Calculated properties

We ran PET-MAD-S 1.6 (machine-learned potential) on GaIn5N6 (space group Amm2) and found that its formation enthalpy is -0.06 eV atom⁻¹.
We ran PBE on ordered NiGe0.25Si0.75 (space group Pm) and found that its shortest Ge nearest-neighbour distance is 2.354 angstrom and its longest Ge–neighbour distance in the first coordination sphere is 2.745 angstrom.
We ran PBE on Zn2Mg5O7 (space group I4/mmm) (uniaxial strain ∥ [001]: -1.2%) and found that its reciprocal of the direction-averaged inverse hole effective mass is 0.887 m0, its strain energy is 0.971 meV atom⁻¹ and its uniaxial stress (tension positive) is -2.518 GPa.
We ran PBEsol on NbSiC2 (space group P3m1) and found that its formation enthalpy is 0.02 eV atom⁻¹.